Calculations on Pt₂B [P4/mmm, No. 123] with DFT (r2SCAN) yield a volume per atom of 13.0 A^3/atom.

Calculations on Ti₂Co₃Ir₃ [R3̄m, No. 166] (2/2 superlattice) with PBEsol+DMFT yield a calculated band gap of 0.00 eV.

Calculations on Pd2AlGa [P4/mmm] (3 + 3 superlattice) with hybrid DFT (HSE06) yield a mean density of states in a window of roughly ±0.4 eV centred on EF of 0.279 states/eV per atom, a ν_VRH of 0.369, a longitudinal sound velocity vl (polycrystalline) of 4.925 km/s, a transverse elastic wave velocity in the polycrystal of 2.243 km/s and a θD from elastic constants of 309.2 K.

With PET-MAD-S 1.6 (machine-learned potential), we obtain for Mo2RuPtSi2 [Pmc21] (1 + 1 superlattice) a K0 of 229 GPa.

Calculations on Sc₂Fe₂CoAl [C2/m, No. 12] with DFT (r2SCAN) yield a mean density of states in a window of roughly ±0.4 eV centred on EF of 0.654 states/eV per atom, a spin polarization near EF of -16.81 % and a highest spin magnetic moment among all atomic sites of 2.204 Bohr magnetons.

Calculations on LiCuSiS₃ [P1, No. 1] (2/2 superlattice) with DFT-LDA yield a direction-averaged hole mass mh (harmonic mean) of 0.878 m0.

Calculations on ZrPd₂Ga [P6₃/mmc, No. 194] with SCAN (remark: doubtful: it includes the strain energy of another functional's geometry) yield a formation enthalpy of -0.88 eV atom⁻¹.

Calculations on MgSc2O [R-3m] with DFT (PBEsol) yield a formation enthalpy of -1.55 eV atom⁻¹.

Calculations on TiCo₂Pt [P4/mmm, No. 123] with PET-OMat-S (machine-learned potential) yield a single-crystal elastic constant C44 of 159.9 GPa, a ν_VRH of 0.237, a longitudinal sound velocity vl (polycrystalline) of 5.438 km/s, a transverse elastic wave velocity in the polycrystal of 3.193 km/s and a θD from elastic constants of 450.8 K.

With rev-vdW-DF2, we obtain for TiSeS [R3̄m, No. 166] (4/4 superlattice) a volume per atom of 20.4 A^3/atom.

Calculations on ZrTiNb₄Cd₂ [P4̄m2, No. 115] (1/1 superlattice) with hybrid DFT (HSE06) yield a mean density of states in a window of roughly ±0.4 eV centred on EF of 0.877 states/eV per atom.

With DFT (r2SCAN), we obtain for ε-Ag₃Sn a formation enthalpy of 0.02 eV atom⁻¹. In experiments on it, the formation enthalpy is -16.8 kJ/mol (298 K).